DFT results

wurtzite GaAs (P63mc), Mo substituting for Ga, 1 in 18 / HSE06 hybrid DFT / calculated largest spacing between adjacent energy levels near the Fermi level 0.666 eV / total spin moment per cell 1 μ_B / largest atomic spin magnetic moment 0.822 μ_B [lab value: undoped GaAs (phase not stated): band gap 1.43 eV (near room temperature)]
hexagonal Y$_{6}$AlTe$_{2}$ (P$\bar{6}$2m), neutral Te on the Y site (11-fold site), 27-atom cell, from the pure elements / PET-OMAD-S (machine-learned potential) / ΔE$_{f}$ -1.39 eV
tetragonal Ti$_{2}$TaNi$_{2}$Al$_{5}$ (P4/mbm) / HSE12s / average DOS within approximately ±0.4 eV of the Fermi level 0.459 states/eV per atom
trigonal PtSSe (P3m1), neutral S on the Se site (site 2 of 4), 36-atom cell / rev-vdW-DF2 / average DOS within approximately ±0.4 eV of the Fermi level 0.235 states/eV per atom
orthorhombic CaCuAl(100) surface (Pnma), 7.0 Å film / r2SCAN meta-GGA / mean NN distance 2.588 Å / slab thickness between the outermost nuclei 6.019 Å / shortest nearest-neighbor distance 2.388 Å
La2Pd3InSn4 (P-4m2), neutral In interstitial, 30-atom cell / r2SCAN meta-GGA / largest displacement of a host atom 1.357 Å
hexagonal CaLaPd$_{4}$Ge$_{2}$(11$\bar{2}$0) surface (P$\bar{6}$m2), 8.7 Å film / DFT (PBEsol) / WF 3.89 eV
monoclinic Ca$_{6}$Si$_{2}$O (P2$_{1}$/c), substitutional Hf impurity at the Ca site (site 1 of 3), 1 in 24 / r2SCAN meta-GGA / total spin moment per cell 2 μ_B
Rb2CoO3 (Cmce), (001) surface, 13.0 Å film / r2SCAN meta-GGA (remark: not the ground state; doubtful: the cells may be in different spin or electronic states, so their differences needn't come from the stated change) / electron affinity (EA) 2.93 eV
rhombohedral La$_{2}$PtAl$_{6}$Si$_{4}$ (R$\bar{3}$m), substitutional Sn impurity at the Si site (site 1 of 2), 1 in 16 / optB88-vdW / average DOS within approximately ±0.4 eV of the Fermi level 0.283 states/eV per atom
hexagonal Hf$_{6}$PdIn$_{2}$ (P$\bar{6}$2m), neutral Hf on the In site, 27-atom cell / vdW-DF3-opt2 / average DOS within approximately ±0.4 eV of the Fermi level 0.949 states/eV per atom
cubic BaTiF$_{6}$ (Fm$\bar{3}$m) / PET-MAD-S 1.6 (machine-learned potential) / volume per atom 22.5 Å3/atom
orthorhombic Ti$_{4}$Al$_{3}$ (Cmmm), neutral vacant Al site, 28-atom cell / HSE06 hybrid DFT / average DOS within approximately ±0.4 eV of the Fermi level 0.506 states/eV per atom
monoclinic In$_{3}$Ga$_{4}$AlSb$_{8}$ (Cm), neutral vacant Ga site (site 4 of 4), 48-atom cell / r2SCAN+rVV10 / total spin moment per cell 0.936 μ_B / largest atomic spin magnetic moment 0.191 μ_B
triclinic In$_{4}$Sn$_{3}$O$_{12}$ (P1), substitutional Mg impurity at the In site (site 3 of 4), 1 in 8 / HSE06 hybrid DFT / substitutional energy 0.09 eV
orthorhombic Pt$_{6}$Pd$_{5}$Ga(001) surface (Immm), 17.5 Å film / DFT-LDA (remark: doubtful: it includes the strain energy of another functional's geometry) / surface energy γ 2.44 J/m2